Calculated properties

Crystal & Space group & System & Functional & Remark & Surface energy γ [J m⁻²] \\
\hline
Cu4AlSi (10-10) & P3m1 & - & r2SCAN & perhaps lowered by a distortion & 0.97 \\
PmCu2BS4 (0 1 0) & Ama2 & - & r2SCAN & - & 0.49 \\
MoTe3O9 (10-10) & P31c & - & r²SCAN+rVV10 & - & 0.61 \\
Cs2BaW2O8 & C2/c & (311) surface & r2SCAN & - & 0.27 \\
LuZrHgTl5 (1 0 0) & P4/mmm & - & r2SCAN & - & 0.60 \\
RbCuS (11-20) & P63/mmc & - & r2SCAN & - & 0.27 \\
Be3TeSe2 (1 3 2) & Imm2 & - & r²SCAN+rVV10 & - & 0.63 \\
Ba2PtIn2As3 (10-13) & P-6m2 & - & r²SCAN+rVV10 & - & 0.82 \\
AlAs & Pbam & (601) surface & r2SCAN & - & 0.73 \\
Mg3NiSi2O8 (11-20) & R-3m & - & r²SCAN+U & - & 1.96 \\
BaAuTiTaO6 & F-43m & (211) surface & r2SCAN & - & 0.40 \\
Zr8Ta3SbO26 (0 0 1) & C2 & - & r2SCAN & - & 1.65 \\
AgMg2AlTe4 (1 0 1) & I-42m & - & r2SCAN & - & 0.40 \\
scandium(III) sulfide (3 0 -2) & C2/m & - & r2SCAN & - & 0.53 \\
ZnGe2Se (01-18) & R3m & - & r²SCAN+rVV10 & may be polar & 0.86 \\
RbTlZnSiTe4 (0 1 0) & I222 & - & r2SCAN & - & 0.18 \\